r2SCAN+rVV10 on rescaled rev-vdW-DF2 geometries predicts that Mg in place of one Ti atom 0.8 Å below the Si/Ti-terminated TiSi(210) surface (axes b < c < a) (remark: the same calculation in rev-vdW-DF2 missed its lab check on pure metals) has a substitution energy (Mg taken from solid Mg, Ti returned to solid Ti) of 1.49 eV and a segregation energy (from the like site 5.1 Å deep, negative if this site is favored) of -0.97 eV. optB88-vdW//rev-vdW-DF2 gives CH3C(O)CHCHCHCH(ads) on Pt(111) (remark: the same calculation in rev-vdW-DF2 missed its lab check) a formation energy (against CH4(g), H2O(g) and H2(g)) of 5.31 eV. r2SCAN on HSE06 geometries gives an yttrium–carbon defect pair (Y_Hf–C_O) in HZO (Pc) (polar orthorhombic phase, Hf and Zr in alternate (001) planes, charge 0, spin 1/2, on the O site with 2 Hf and 2 Zr at a mean 2.19 Å, about C1 symmetry, nucleus: O with 2 Zr at 2.03 to 2.17 Å and 1 Hf at 2.11 Å, 2.69 Å from the atom with the most spin) (remark: this charge is never the stable one) a quadrupole coupling eQVzz/h of ¹⁷O of 1.29 MHz and a net spin on the atom (in its Voronoi cell) of 0.037 electrons. ωB97M-V//ωB97X-D3(BJ) gives the gas-phase reaction Hf(CH3O)(MeCp)2(CH3) + cyclo[OSiH2OSiH2OSiH2] → Hf(OSiH2OSiH2OSiH2OCH3)(MeCp)2(CH3) (second reactant: a molecular model of a siloxane ring of three Si; surface modeled: silica) (remark: not checked against measurements) an activation enthalpy at 298 K (from separated reactants, singlet path) of -6.1 kJ/mol.